First-principles data

At the ωB97X-D3(BJ) level, the association complex formed by RhH2Cl and SiH4 in the gas phase before they exchange ligands to yield RhH3 and SiH3Cl (singlet spin state) shows a rhodium–chlorine distance for the bond that the reaction cleaves of 2.24 Å, a Rh–Cl Mayer BO (bond cleaved in the reaction) of 0.89, a silicon–hydrogen distance for the bond that the reaction cleaves of 1.70 Å, a Si–H Mayer BO (bond cleaved in the reaction) of 0.43, a r_Rh–H (bond formed during the reaction) of 1.62 Å and a Mayer bond order of the new Rh–H bond made by the reaction of 0.51.